First-principles data

With r²SCAN, we obtain for the Si_{Al}-Si_{Al} associate in cubic AlAs a transition level above valence band (+2/0) of 1.48 eV.
With r²SCAN+rVV10, we obtain for neutral v_{As} in tetragonal In2SbAs (I-42d, No. 122) (As-rich) a formation energy of 2.67 eV.
Calculations on the Hf_{Si}-Hf_{Si} associate in quartz (SiO2) (P3221, No. 154) with PBE0 yield a binding energy (positive if they attract) (Hf_Si(0) + Hf_Si(0) → Hf_Si–Hf_Si(0)) of -0.27 eV and a binding energy (positive if they attract) (Hf_Si(-1) + Hf_Si(0) → Hf_Si–Hf_Si(-1)) of 0.40 eV.
Calculations on Al_{Si} in 6H-SiC (site 2a at 0 0 0) with DD-RSH-CAM (remark: further charges may be stable) yield a zero phonon line (electron capture at charge 0) of 2.46 eV, a relaxation energy (electron capture at charge 0) of 0.33 eV, a mean phonon energy (electron capture at charge 0) of 87 meV, a lower bound on the Huang Rhys factor (electron capture at charge 0) of 3.8, a classical barrier to nonradiative capture (electron capture at charge 0) of 3.38 eV and an emission peak if radiative (electron capture at charge 0) of 2.12 eV.
With r²SCAN+rVV10, we obtain for a randomly mixed alloy of CdSnxGe1−xAs2 (x = 0.1) (I-42d, No. 122) a formation energy of -0.14 eV/atom.
With r²SCAN+U, we obtain for orthorhombic LaFeO3 (Pnma, No. 62) a nearest neighbours (Fe–O) of 2.01 Å and a nearest neighbours (La–O) of 2.41 Å.
With DD-RSH-CAM, we obtain for v_{Br} in tetragonal Ba3InSe4Br (I4/mcm, No. 140) a transition level above valence band (+1/-1) of 2.46 eV and a transition level below conduction band (+1/-1) of 1.27 eV.
Calculations on a (001)-oriented double perovskite Sr2InTaO6 surface (top layer 2 O, then InTa, from the bulk band edges) with HSE yield an ionization energy of 6.96 eV.